Computed values

1. amorphous InZnO_x (In/Zn = 1/2), O atom (neighbours Zn at 1.95 Å (which has 5 O), Zn at 1.95 Å (4 O), Zn at 2.01 Å (5 O), In at 2.11 Å (5 O); 3.52 Å from the defect) at an O vacancy holding one H (charge +1; as H on metal; the missing O was bonded to 1 In and 3 Zn; nearest metals Zn at 1.7 Å, Zn at 2.0 Å, Zn at 2.3 Å, In at 2.8 Å and In at 3.1 Å): HSE06 on r2SCAN geometries (remark: such values missed their lab check; a learned potential made the glass; includes a lasting rearrangement of the glass) C_Q(¹⁷O) -2.54 MHz, quadrupole asymmetry parameter η 0.81
2. amorphous In-Ga-Zn oxide (In:Ga:Zn = 4:1:1), O atom (bonded to 3 In and 1 Zn; 3.88 Å from the defect) at interstitial H (charge -1; as a hydroxyl; nearest metals In at 2.6 Å, In at 2.7 Å, In at 2.7 Å, In at 3.0 Å and In at 3.1 Å): LAK on r2SCAN geometries (remark: such values missed their lab check; a learned potential made the glass; it may ionize in a larger cell; metals trap two of the electrons, and in HSE06 such forms are almost never as stable as charge +1) C_Q(¹⁷O) -2.14 MHz
3. In-Ga-Zn oxide (amorphous, 3:2:1 metal atomic ratio), O atom (bonded to 1 In, 1 Ga and 1 Zn; 3.97 Å from the defect) at interstitial H (charge -1; as a hydroxyl; nearest metals Ga at 2.5 Å, In at 2.6 Å, Zn at 2.6 Å, Zn at 3.0 Å and In at 3.1 Å): HSE06 on r2SCAN geometries (remark: such values missed their lab check; a learned potential made the glass; it may ionize in a larger cell; metals trap two of the electrons, and in HSE06 such forms are almost never as stable as charge +1; includes a lasting rearrangement of the glass) C_Q(¹⁷O) 4.88 MHz
4. In-Ga-Zn oxide (amorphous, 5:1:6 metal atomic ratio), O atom (bonded to 2 In and 1 Zn; 3.21 Å from the defect) at an O vacancy (charge 0; the missing O was bonded to 4 Zn; nearest metals Zn at 1.5 Å, Zn at 1.6 Å, Zn at 1.7 Å, Zn at 2.9 Å and Zn at 3.2 Å): LAK on r2SCAN geometries (remark: such values missed their lab check; a learned potential made the glass) C_Q(¹⁷O) 4.03 MHz
5. In-Ga-Zn oxide (amorphous, 1:4:1 metal atomic ratio), O atom (bonded to 3 Ga; 3.04 Å from the defect) at an O vacancy holding one H (charge +1; as H on metal; the missing O was bonded to 1 In and 3 Ga; nearest metals Ga at 1.9 Å, Ga at 2.1 Å, Ga at 2.5 Å, In at 2.5 Å and Ga at 3.2 Å): LAK on r2SCAN geometries (remark: such values missed their lab check; a learned potential made the glass) C_Q(¹⁷O) 5.80 MHz
6. amorphous InGaO_x (In/Ga = 1/5), O atom (bonded to 1 In and 2 Ga; 2.77 Å from the defect) at an O vacancy holding one H (charge -1; as H on metal; the missing O was bonded to 3 Ga; nearest metals Ga at 1.8 Å, Ga at 1.8 Å, Ga at 2.6 Å, Ga at 3.4 Å and Ga at 3.5 Å): r²SCAN (remark: such values missed their lab check; a learned potential made the glass; metals trap two of the electrons, and in HSE06 such forms are almost never as stable as charge +1; includes a lasting rearrangement of the glass) C_Q(¹⁷O) -3.32 MHz, quadrupole asymmetry parameter η 0.74
7. In-Ga-Zn oxide (amorphous, 3:1:1 metal atomic ratio), O atom (bonded to 2 In and 1 Ga; 3.06 Å from the defect) at an O vacancy with one H 3.6 Å away (charge -1; as H on metal; the missing O was bonded to 3 In; the metals nearest to the vacant site are Ga at 1.7 Å, In at 1.7 Å, In at 2.3 Å, In at 3.1 Å and In at 3.1 Å): HSE06 on r2SCAN geometries (remark: such values missed their lab check; a learned potential made the glass; it may ionize in a larger cell; metals trap two of the electrons, and in HSE06 such forms are almost never as stable as charge +1) C_Q(¹⁷O) 5.23 MHz
8. InGaZnO₄ quenched into the amorphous state at 3 K ps⁻¹, O atom (bonded to 2 In, 1 Ga and 1 Zn; to 2 In and 1 Ga without the defect; 2.99 Å from the defect) at an O vacancy holding two H (charge 0; as two H on metals; the missing O was bonded to 2 In and 2 Zn; nearest metals In at 2.0 Å, Zn at 2.0 Å, Zn at 2.2 Å, In at 2.7 Å and Ga at 3.3 Å): r²SCAN (remark: such values missed their lab check; a learned potential made the glass) C_Q(¹⁷O) -2.58 MHz, quadrupole asymmetry parameter η 0.47
9. amorphous GaZnO_x (Ga/Zn = 1/1), O atom (bonded to 1 Ga and 2 Zn; 2.68 Å from the defect) at interstitial H (charge -1; as H on metal; nearest metals Zn at 1.6 Å, Zn at 1.8 Å, Ga at 2.8 Å, Zn at 2.9 Å and Zn at 2.9 Å): LAK on r2SCAN geometries (remark: such values missed their lab check; a learned potential made the glass; usually not the lowest form at this charge) C_Q(¹⁷O) 3.07 MHz
10. amorphous In-Ga-Zn oxide (In:Ga:Zn = 1:1:4), O atom (bonded to 1 In and 3 Zn; 2.68 Å from the defect) at an O vacancy holding two H (charge 0; as two H on metals; the missing O was bonded to 1 In, 1 Ga and 2 Zn; nearest metals Ga at 1.8 Å, Zn at 2.1 Å, In at 2.4 Å, Zn at 2.6 Å and Ga at 3.3 Å): LAK on r2SCAN geometries (remark: such values missed their lab check; a learned potential made the glass) C_Q(¹⁷O) -1.59 MHz
11. amorphous InGaO_x (In/Ga = 1/2), O atom (bonded to 3 In and 1 Ga; 3.86 Å from the defect) at interstitial H (charge -1; as a hydroxyl; nearest metals Ga at 2.4 Å, In at 2.6 Å, Ga at 2.7 Å, Ga at 2.8 Å and Ga at 3.1 Å): HSE06 on r2SCAN geometries (remark: such values missed their lab check; a learned potential made the glass; metals trap two of the electrons, and in HSE06 such forms are almost never as stable as charge +1; includes a lasting rearrangement of the glass) C_Q(¹⁷O) 3.35 MHz
12. In-Ga-Zn oxide (amorphous, 1:3:2 metal atomic ratio), O atom (bonded to 1 In, 1 Ga and 2 Zn; 3.03 Å from the defect) at an O vacancy (charge 0; the missing O was bonded to 1 In, 1 Ga and 2 Zn; nearest metals In at 1.5 Å, Zn at 1.8 Å, Ga at 2.0 Å, Zn at 2.5 Å and Ga at 3.6 Å): r²SCAN (remark: such values missed their lab check; a learned potential made the glass) C_Q(¹⁷O) 2.72 MHz, quadrupole asymmetry parameter η 0.64
13. amorphous GaZnO_x (Ga/Zn = 5/1), O atom (bonded to 3 Ga; 3.01 Å from the defect) at an O vacancy (charge 0; the missing O was bonded to 3 Ga; nearest metals Ga at 1.5 Å, Ga at 1.7 Å, Ga at 2.4 Å, Ga at 3.1 Å and Ga at 3.4 Å): LAK on r2SCAN geometries (remark: such values missed their lab check; a learned potential made the glass) C_Q(¹⁷O) 5.10 MHz
14. amorphous InZnO_x (In/Zn = 1/3), O atom (bonded to 4 Zn; 3.95 Å from the defect) at an O vacancy (charge +2; the missing O was bonded to 3 In and 1 Zn; nearest metals In at 2.0 Å, Zn at 2.3 Å, In at 2.4 Å, In at 2.7 Å and In at 3.5 Å): LAK on r2SCAN geometries (remark: such values missed their lab check; a learned potential made the glass; includes a lasting rearrangement of the glass) C_Q(¹⁷O) 2.32 MHz
15. In-Ga-Zn oxide (amorphous, 2:1:3 metal atomic ratio), O atom (bonded to 2 In and 2 Zn; 3.68 Å from the defect) at interstitial H (charge +1; as a hydroxyl; nearest metals In at 2.6 Å, Ga at 2.6 Å, In at 2.7 Å, In at 3.1 Å and In at 3.2 Å): HSE06 on r2SCAN geometries (remark: such values missed their lab check; a learned potential made the glass; includes a lasting rearrangement of the glass) C_Q(¹⁷O) 1.87 MHz
16. In-Ga-Zn oxide (amorphous, 2:3:1 metal atomic ratio), O atom (bonded to 2 In and 1 Ga; 3.13 Å from the defect) at an O vacancy (charge 0; the missing O was bonded to 1 In and 2 Ga; nearest metals Ga at 1.6 Å, In at 1.7 Å, Ga at 2.8 Å, Ga at 3.2 Å and Ga at 3.6 Å): LAK on r2SCAN geometries (remark: such values missed their lab check; a learned potential made the glass; includes a lasting rearrangement of the glass) C_Q(¹⁷O) 5.13 MHz